Relaxed structures from a DFT study of Cu on Ga's site at the perfect basal screw dislocation in GaN (P63mc)

They can include metastable forms and reference structures, such as a clean host or a free molecule. Learned potentials proposed many of the starting structures, and made any amorphous part.

The defect in the dipole's cell (CuGa287N288, charge -1, net moment 1 μB), relaxed in r2SCAN:
576
Lattice="16.6421 -15.5336 1.5917 16.5744 15.5336 -1.592 0 0 12.7345" pbc="T T T"
N 23.261 7.453 -0.685
Ga 10.365 8.08 -0.623
N 12.206 7.447 -0.472
Ga 21.433 8.09 -0.515
N 21.432 10.048 -0.496
Ga 12.207 10.67 -0.487
N 21.428 4.875 -0.401
Ga 12.22 5.498 -0.414
N 17.735 7.46 -0.406
Ga 15.897 8.092 -0.397
N 15.897 10.042 -0.402
Ga 17.736 10.68 -0.397
N 15.903 4.865 -0.309
Ga 17.742 5.508 -0.319
N 17.731 12.632 -0.325
Ga 15.892 13.268 -0.302
N 12.205 2.261 -0.18
Ga 21.388 2.919 -0.21
N 17.722 2.276 -0.127
Ga 15.894 2.915 -0.14
N 15.929 -0.317 0.143
Ga 17.762 0.329 0.122
N 21.422 -0.347 0.228
Ga 12.242 0.315 0.184
N 3.859 2.273 0.205
Ga 29.721 2.913 0.169
N 17.771 -2.904 0.329
Ga 15.934 -2.267 0.302
Ga 23.227 0.339 0.315
N 25.989 2.247 0.318
N 12.248 -2.917 0.39
Ga 21.456 -2.281 0.432
N 10.431 -0.326 0.379
Ga 10.414 -2.272 0.531
N 23.295 -2.904 0.645
Ga 7.61 2.9 0.562
N 7.613 4.849 0.612
Ga 26.043 5.482 0.603
N 10.407 -5.496 0.651
Ga 23.309 -4.852 0.663
N 27.012 -5.505 0.943
Ga 6.701 -4.855 0.935
Ga 24.199 8.079 0.876
N 6.69 -2.895 0.963
Ga 24.196 2.899 1.004
N 24.217 4.849 0.973
Ga 9.444 5.487 0.967
N 9.431 7.438 0.954
Ga 27.014 -2.265 1.061
N 20.496 7.463 1.092
Ga 13.133 8.086 1.127
N 13.135 10.034 1.11
Ga 20.504 10.678 1.112
N 28.85 -2.918 1.201
Ga 4.854 -2.274 1.173
N 27.029 -0.323 1.212
N 9.393 2.246 1.246
N 13.147 4.858 1.202
Ga 20.505 5.51 1.187
N 14.973 7.453 1.195
Ga 18.661 8.094 1.179
N 18.661 10.047 1.186
Ga 14.973 10.676 1.191
Ga 6.645 0.346 1.316
N 18.661 4.874 1.28
Ga 14.983 5.503 1.269
N 14.972 12.626 1.275
Ga 18.656 13.267 1.274
N 4.838 -0.321 1.388
N 32.533 -0.316 1.448
Ga 28.837 0.32 1.403
N 20.44 2.269 1.422
Ga 13.137 2.911 1.403
Ga 1.144 0.328 1.476
N 14.968 2.271 1.469
Ga 18.635 2.922 1.452
N 14.991 -13.261 1.711
Ga 18.677 -12.613 1.746
N 18.676 -0.32 1.745
Ga 15.003 0.322 1.717
N 13.177 -0.323 1.791
Ga 20.503 0.336 1.765
N 28.806 2.264 1.758
Ga 4.794 2.924 1.837
N 18.698 -10.663 1.907
Ga 15.01 -10.032 1.911
N 15.011 -2.909 1.91
Ga 18.692 -2.267 1.917
Ga 26.972 2.908 1.911
N 13.178 -10.673 1.971
Ga 20.534 -10.023 1.997
N 15.01 -8.08 1.989
Ga 18.695 -7.44 2.008
N 18.697 -5.491 2.002
Ga 15.011 -4.859 1.993
N 20.526 -2.91 2.027
Ga 13.173 -2.273 1.956
N 24.287 -0.323 2.05
Ga 9.446 0.315 1.962
N 6.589 2.239 2.024
N 20.535 -8.075 2.097
Ga 13.167 -7.449 2.053
N 13.174 -5.498 2.072
Ga 20.539 -4.858 2.079
N 9.464 -8.092 2.224
N 9.464 -2.906 2.165
Ga 24.245 -2.258 2.247
N 26.994 4.853 2.16
Ga 6.663 5.487 2.193
Ga 24.236 -7.451 2.306
N 24.242 -5.5 2.277
Ga 9.472 -4.859 2.254
N 7.635 -5.492 2.507
Ga 26.079 -4.858 2.521
Ga 7.64 -2.26 2.544
N 23.268 7.441 2.494
N 26.071 -2.912 2.613
N 10.389 4.848 2.6
Ga 23.273 5.48 2.574
Ga 10.365 8.081 2.56
N 12.206 7.448 2.711
Ga 21.433 8.088 2.667
N 21.435 10.044 2.688
Ga 12.208 10.669 2.697
N 3.92 -2.901 2.764
Ga 29.774 -2.269 2.818
N 7.688 -0.314 2.756
Ga 26.045 0.323 2.813
N 23.191 2.237 2.79
Ga 10.379 2.904 2.836
N 21.428 4.875 2.781
Ga 12.22 5.498 2.77
N 17.735 7.46 2.779
Ga 15.897 8.092 2.787
N 15.898 10.042 2.782
Ga 17.737 10.68 2.786
N 15.903 4.866 2.875
Ga 17.742 5.509 2.865
N 17.733 12.631 2.859
Ga 15.893 13.267 2.882
N 2.076 -0.315 3.042
N 29.781 -0.322 2.979
Ga 3.9 0.337 3.028
N 12.205 2.261 3.005
Ga 15.89 2.916 3.049
Ga 21.402 2.92 2.956
Ga 31.603 0.324 3.058
N 17.715 2.275 3.067
N 17.754 -13.259 3.314
Ga 15.919 -12.618 3.317
N 15.926 -0.318 3.329
Ga 17.756 0.329 3.311
N 21.441 -0.324 3.406
Ga 12.243 0.316 3.368
N 3.859 2.273 3.388
Ga 29.739 2.914 3.357
N 15.938 -10.668 3.489
Ga 17.772 -10.026 3.505
N 17.769 -2.904 3.517
Ga 15.931 -2.267 3.488
Ga 23.25 0.355 3.487
N 26.003 2.251 3.509
N 21.464 -10.66 3.591
Ga 12.248 -10.035 3.587
N 17.773 -8.076 3.593
Ga 15.932 -7.442 3.58
N 15.936 -5.492 3.587
Ga 17.774 -4.853 3.586
N 12.248 -2.918 3.574
Ga 21.463 -2.27 3.615
N 10.431 -0.325 3.563
N 12.241 -8.082 3.653
Ga 21.466 -7.443 3.705
N 21.47 -5.493 3.687
Ga 12.245 -4.867 3.669
Ga 10.414 -2.271 3.715
Ga 7.61 2.9 3.745
Ga 10.397 -7.454 3.801
N 10.406 -5.499 3.833
Ga 23.309 -4.849 3.847
N 23.298 -2.899 3.828
N 7.613 4.849 3.796
Ga 26.051 5.489 3.796
N 23.302 -8.095 3.876
N 27.012 -5.503 4.126
Ga 6.701 -4.852 4.119
N 6.69 -2.894 4.146
N 9.43 7.439 4.138
Ga 24.201 8.081 4.062
Ga 27.017 -2.266 4.244
Ga 24.219 2.905 4.233
N 24.224 4.857 4.161
Ga 9.444 5.487 4.151
N 20.499 7.462 4.274
Ga 13.133 8.086 4.31
N 13.136 10.034 4.294
Ga 20.504 10.677 4.295
N 28.852 -2.919 4.384
Ga 4.853 -2.273 4.356
N 27.036 -0.325 4.392
N 9.392 2.246 4.43
N 13.147 4.858 4.386
Ga 20.506 5.51 4.374
N 14.973 7.453 4.379
Ga 18.662 8.094 4.363
N 18.662 10.046 4.37
Ga 14.973 10.676 4.375
Ga 6.644 0.347 4.499
N 18.664 4.873 4.463
Ga 14.983 5.503 4.453
N 14.974 12.625 4.459
Ga 18.656 13.267 4.459
N 4.837 -0.32 4.572
N 32.536 -0.317 4.631
Ga 28.845 0.32 4.586
N 20.468 2.276 4.596
Ga 13.136 2.911 4.588
Ga 18.65 2.922 4.632
Ga 1.147 0.328 4.659
N 14.967 2.271 4.656
N 15.001 -13.262 4.895
Ga 18.678 -12.612 4.928
N 18.687 -0.315 4.927
Ga 15.003 0.322 4.904
N 28.82 2.264 4.939
N 13.177 -0.323 4.976
Ga 20.516 0.342 4.952
Ga 4.793 2.924 5.021
N 18.699 -10.662 5.09
Ga 15.014 -10.03 5.094
N 15.011 -2.908 5.096
Ga 13.173 -2.273 5.14
Ga 18.696 -2.263 5.1
Ga 9.446 0.316 5.145
Ga 26.99 2.911 5.099
N 13.182 -10.672 5.154
Ga 20.535 -10.022 5.181
N 15.011 -8.079 5.172
Ga 13.168 -7.447 5.237
Ga 18.696 -7.437 5.192
N 18.7 -5.488 5.186
Ga 15.012 -4.858 5.177
N 20.532 -2.901 5.209
N 24.291 -0.311 5.228
N 6.589 2.24 5.207
N 20.535 -8.074 5.281
N 13.174 -5.497 5.256
Ga 20.541 -4.851 5.263
N 9.464 -2.906 5.348
N 27.002 4.857 5.345
N 9.466 -8.088 5.408
Ga 9.473 -4.86 5.437
Ga 24.247 -2.251 5.429
Ga 6.663 5.487 5.377
Ga 24.235 -7.45 5.489
N 24.242 -5.498 5.46
N 7.635 -5.493 5.688
Ga 26.079 -4.857 5.704
Ga 7.64 -2.259 5.728
N 23.269 7.448 5.675
Ga 10.364 8.082 5.744
N 26.071 -2.911 5.794
N 10.388 4.848 5.783
Ga 23.278 5.489 5.769
N 3.92 -2.902 5.948
N 7.687 -0.314 5.94
N 12.205 7.448 5.895
Ga 21.433 8.09 5.851
N 21.435 10.046 5.871
Ga 12.208 10.669 5.88
Ga 29.776 -2.271 6.002
Ga 26.055 0.329 5.993
N 23.211 2.249 5.959
Ga 10.378 2.905 6.02
N 21.432 4.88 5.965
Ga 12.22 5.499 5.954
Ga 17.744 5.508 6.049
N 17.736 7.46 5.961
Ga 15.897 8.091 5.97
N 15.897 10.042 5.966
Ga 17.737 10.68 5.97
N 17.732 12.632 6.043
Ga 21.418 2.927 6.142
N 15.906 4.865 6.058
Ga 15.892 13.267 6.067
N 2.076 -0.316 6.227
N 29.787 -0.324 6.16
Ga 3.9 0.338 6.212
Ga 31.608 0.323 6.241
N 12.203 2.261 6.189
N 17.729 2.277 6.249
Ga 15.899 2.915 6.232
N 17.759 -13.259 6.498
Ga 15.927 -12.617 6.501
N 15.933 -0.316 6.513
Ga 17.766 0.331 6.496
Ga 29.753 2.916 6.538
N 21.454 -0.314 6.591
Ga 12.242 0.316 6.552
N 3.859 2.273 6.572
N 15.941 -10.667 6.672
Ga 17.774 -10.024 6.688
N 17.773 -2.9 6.701
Ga 15.935 -2.265 6.672
N 10.43 -0.325 6.746
Ga 23.266 0.362 6.685
N 26.013 2.253 6.673
N 21.463 -10.66 6.774
Ga 12.254 -10.031 6.772
N 12.244 -8.079 6.836
N 17.774 -8.074 6.776
Ga 15.933 -7.44 6.764
N 15.938 -5.49 6.77
Ga 17.777 -4.85 6.77
N 12.248 -2.917 6.758
Ga 21.468 -2.262 6.8
Ga 21.466 -7.441 6.888
N 21.471 -5.489 6.871
Ga 12.246 -4.865 6.853
Ga 10.414 -2.27 6.899
Ga 7.609 2.9 6.929
Ga 10.399 -7.451 6.987
N 10.407 -5.496 7.015
Ga 23.311 -4.845 7.03
N 23.302 -2.895 7.01
N 7.613 4.849 6.979
Ga 26.053 5.493 6.985
N 23.302 -8.094 7.059
Ga 24.202 8.086 7.247
N 27.012 -5.503 7.309
Ga 6.701 -4.85 7.302
N 6.69 -2.893 7.329
N 24.229 4.864 7.342
Ga 9.443 5.487 7.334
N 9.43 7.439 7.321
Ga 27.019 -2.269 7.426
Ga 24.233 2.911 7.438
Ga 4.853 -2.273 7.54
N 20.497 7.465 7.457
Ga 13.133 8.086 7.494
Ga 18.662 8.095 7.546
N 13.136 10.033 7.478
Ga 20.504 10.678 7.48
N 28.854 -2.921 7.567
N 27.046 -0.332 7.565
N 9.392 2.246 7.613
N 13.147 4.858 7.569
N 18.666 4.875 7.646
Ga 14.983 5.503 7.636
Ga 20.509 5.513 7.561
N 14.973 7.453 7.562
N 18.661 10.047 7.553
Ga 14.972 10.676 7.559
N 14.971 12.625 7.643
Ga 18.656 13.267 7.642
Ga 6.644 0.347 7.684
N 4.837 -0.32 7.755
N 32.534 -0.317 7.818
Ga 1.145 0.328 7.845
Ga 28.85 0.32 7.766
N 14.969 2.271 7.836
N 20.488 2.285 7.782
Ga 13.137 2.911 7.77
Ga 18.663 2.924 7.817
N 15.012 -13.262 8.077
Ga 18.678 -12.613 8.114
N 18.7 -0.309 8.112
Ga 15.004 0.323 8.085
Ga 20.535 0.351 8.144
N 28.838 2.263 8.111
N 13.178 -0.322 8.159
Ga 4.793 2.924 8.205
N 13.187 -10.669 8.338
N 18.698 -10.662 8.274
Ga 15.017 -10.029 8.279
N 15.012 -2.907 8.278
Ga 13.173 -2.272 8.323
Ga 18.702 -2.259 8.285
Ga 9.446 0.316 8.329
Ga 27.008 2.909 8.263
Ga 20.534 -10.022 8.364
N 15.013 -8.078 8.355
Ga 13.171 -7.446 8.421
Ga 18.697 -7.436 8.375
N 13.175 -5.496 8.439
N 18.702 -5.486 8.37
Ga 15.012 -4.857 8.361
Ga 20.544 -4.847 8.447
N 20.538 -2.895 8.394
N 24.299 -0.314 8.415
N 6.588 2.24 8.392
N 20.535 -8.075 8.464
N 9.464 -2.904 8.531
N 27.006 4.857 8.527
N 9.468 -8.083 8.591
N 24.243 -5.498 8.642
Ga 9.473 -4.857 8.621
Ga 24.248 -2.245 8.616
Ga 6.663 5.486 8.56
Ga 24.236 -7.45 8.672
N 7.636 -5.487 8.87
Ga 26.079 -4.856 8.888
Ga 7.64 -2.26 8.912
N 23.264 7.461 8.85
Ga 10.364 8.081 8.927
N 26.073 -2.911 8.979
N 10.388 4.848 8.966
Ga 23.29 5.49 8.967
Ga 21.434 8.092 9.034
N 3.919 -2.901 9.131
N 7.687 -0.314 9.124
N 23.226 2.244 9.088
N 21.432 4.89 9.149
Ga 12.22 5.498 9.137
N 12.205 7.448 9.079
N 17.735 7.46 9.145
N 15.897 10.042 9.149
N 21.432 10.049 9.055
Ga 12.207 10.669 9.064
Ga 29.772 -2.27 9.187
Ga 26.071 0.327 9.162
Ga 10.378 2.905 9.203
N 15.905 4.866 9.241
Ga 17.744 5.509 9.232
Ga 15.897 8.092 9.154
Ga 17.736 10.68 9.154
N 17.731 12.632 9.226
N 29.779 -0.323 9.35
Ga 21.45 2.943 9.337
Ga 15.891 13.267 9.25
N 2.075 -0.316 9.411
Ga 3.9 0.337 9.396
Ga 31.601 0.323 9.428
N 12.204 2.261 9.371
N 17.725 2.277 9.425
Ga 15.897 2.916 9.412
N 17.757 -13.259 9.684
Ga 15.923 -12.618 9.689
N 15.933 -0.316 9.694
Ga 12.242 0.316 9.735
Ga 17.765 0.332 9.675
Ga 29.735 2.911 9.729
N 21.481 -0.302 9.78
N 26.043 2.215 9.786
N 3.859 2.273 9.757
N 15.94 -10.668 9.858
Ga 17.774 -10.025 9.872
Ga 15.933 -7.441 9.948
N 12.248 -2.916 9.941
N 17.772 -2.901 9.881
Ga 15.935 -2.266 9.854
N 10.431 -0.325 9.93
Ga 23.305 0.412 9.883
N 21.463 -10.66 9.958
Ga 12.252 -10.031 9.956
N 12.246 -8.078 10.018
N 17.774 -8.075 9.959
N 15.937 -5.491 9.954
Ga 12.246 -4.865 10.037
Ga 17.776 -4.85 9.952
Ga 21.478 -2.252 9.984
Ga 21.466 -7.444 10.071
N 21.472 -5.494 10.052
Ga 10.414 -2.272 10.083
Ga 7.609 2.9 10.113
N 23.303 -8.095 10.242
Ga 10.401 -7.449 10.172
N 10.408 -5.493 10.198
Ga 23.311 -4.848 10.213
N 23.304 -2.901 10.194
N 7.613 4.849 10.163
Ga 26.022 5.486 10.163
Ga 24.202 8.069 10.431
N 27.011 -5.504 10.493
Ga 6.701 -4.854 10.488
N 6.69 -2.894 10.513
N 24.225 4.913 10.519
Ga 9.444 5.487 10.518
N 9.431 7.438 10.505
Ga 27.013 -2.268 10.614
Cu 24.253 2.816 10.637
N 20.498 7.465 10.642
Ga 4.854 -2.274 10.723
Ga 20.508 5.512 10.744
N 14.973 7.453 10.746
Ga 13.133 8.086 10.678
Ga 18.662 8.095 10.73
N 13.135 10.034 10.662
N 18.66 10.047 10.737
Ga 14.972 10.677 10.742
Ga 20.503 10.679 10.663
N 28.851 -2.92 10.752
N 27.03 -0.332 10.767
N 9.392 2.246 10.797
N 13.147 4.858 10.753
N 18.663 4.876 10.83
Ga 14.983 5.503 10.819
N 14.97 12.626 10.826
Ga 18.656 13.267 10.826
N 4.837 -0.321 10.939
Ga 6.644 0.346 10.867
N 20.47 2.279 10.95
N 32.533 -0.317 11.002
Ga 1.144 0.328 11.028
Ga 28.831 0.322 10.955
N 14.968 2.271 11.018
Ga 13.137 2.911 10.953
Ga 18.655 2.924 10.993
N 15 -13.262 11.266
Ga 18.677 -12.613 11.298
N 13.178 -0.323 11.342
N 18.691 -0.314 11.291
Ga 15.004 0.322 11.267
Ga 20.524 0.344 11.314
N 28.787 2.267 11.303
Ga 4.793 2.923 11.389
Ga 26.926 2.906 11.427
N 13.183 -10.674 11.524
N 18.698 -10.663 11.459
Ga 15.013 -10.031 11.463
Ga 20.534 -10.023 11.548
N 15.011 -8.08 11.539
Ga 15.011 -4.858 11.544
N 15.012 -2.908 11.461
Ga 13.173 -2.272 11.507
Ga 18.7 -2.263 11.465
Ga 9.446 0.315 11.513
N 20.535 -8.076 11.647
Ga 13.168 -7.448 11.606
Ga 18.696 -7.439 11.559
N 13.174 -5.497 11.624
N 18.699 -5.49 11.552
Ga 20.541 -4.855 11.625
N 20.533 -2.907 11.566
N 24.288 -0.33 11.615
N 6.589 2.239 11.575
N 9.464 -2.907 11.715
N 26.994 4.847 11.708
Ga 6.663 5.486 11.744
N 9.475 -8.075 11.772
N 24.242 -5.5 11.827
Ga 9.471 -4.863 11.805
Ga 24.246 -2.26 11.801
Ga 24.235 -7.452 11.856
N 7.635 -5.495 12.057
Ga 26.079 -4.86 12.073
Ga 7.64 -2.261 12.095
Ga 23.285 5.471 12.097
N 26.071 -2.916 12.166
N 10.389 4.847 12.15
N 3.919 -2.9 12.315
N 7.687 -0.315 12.307
Ga 29.772 -2.268 12.369
Ga 26.033 0.322 12.362
N 23.115 2.174 12.392
Ga 10.379 2.904 12.387
N 29.777 -0.32 12.531
N 2.075 -0.315 12.594
Ga 3.9 0.337 12.58
Ga 31.599 0.324 12.609
N 17.754 -13.259 12.867
Ga 15.92 -12.618 12.873
N 15.939 -10.669 13.042
N 21.463 -10.66 13.142
Ga 12.242 -10.04 13.136
Ga 17.772 -10.026 13.056
N 17.773 -8.077 13.143
Ga 15.932 -7.443 13.132
N 15.936 -5.492 13.138
Ga 17.775 -4.853 13.135
N 12.243 -8.084 13.204
N 21.468 -5.494 13.236
Ga 12.245 -4.866 13.221
Ga 21.465 -7.444 13.254
N 23.302 -8.095 13.426
Ga 10.398 -7.452 13.352
